Simulation summary

| compound | space group | system | method | remark | formation energy [eV] |
|---|---|---|---|---|---|
| PtAgCuAl3 | Pmm2 | neutral Pt-on-Ag antisite, 24-atom cell, from the pure elements | r2SCAN+SOC | - | -0.99 |
| Sn2Ge3Te5 | Cm | neutral interstitial copper atom, supercell size: 40 atoms, reference: pure elements | optB88-vdW | doubtful: it includes the strain energy of another functional's geometry | 1.58 |
| CaGa2SiN4 | I-42m | neutral interstitial nitrogen, supercell size: 32 atoms, reference: pure elements | MACE-MPA-0 (machine-learned potential) | - | 2.72 |
| Ca6Au5Cu | Cmmm | neutral Au vacancy (site 3 of 3), 36-atom cell, from the pure elements | DFT-PBEsol | - | 1.29 |
| MnFe9Co2 | P4/mmm | neutral missing iron atom (site 4 of 4), supercell size: 24 atoms, reference: pure elements | SevenNet-0 (machine-learned potential) | - | 1.46 |
| CsRbHgSn | Amm2 | neutral missing mercury atom, supercell size: 32 atoms, reference: pure elements | DFT-PBEsol | - | 1.19 |
| ZnInGeN3 | P21 | neutral missing zinc atom, supercell size: 36 atoms, reference: pure elements | DFT (LDA) | doubtful: it includes the strain energy of another functional's geometry | 5.24 |
| Zr3SnTe8 | P63mc | neutral missing tellurium atom (site 4 of 4), supercell size: 24 atoms, reference: pure elements | DFT-HSE06 | doubtful: it includes the strain energy of another functional's geometry | 1.34 |
| Sn7Ge9 | P1 | neutral tin antisite on the germanium site (site 8 of 9), 32-atom supercell, Sn-rich conditions | DFT-HSE06 | doubtful: it includes the strain energy of another functional's geometry | -0.02 |
| Ga2Al3BAs6 | Cm | neutral missing boron atom, supercell size: 72 atoms, reference: pure elements | r2SCAN+D3(BJ) | doubtful: it includes the strain energy of another functional's geometry | 1.53 |
| MgAgCu2 | I-4m2 | neutral missing silver atom, supercell size: 32 atoms, reference: pure elements | DFT-r2SCAN | - | 0.94 |
| Hf2ZrN | Pnna | neutral Zr interstitial, 32-atom cell, from the pure elements | PET-OMat-S (machine-learned potential) | - | 4.23 |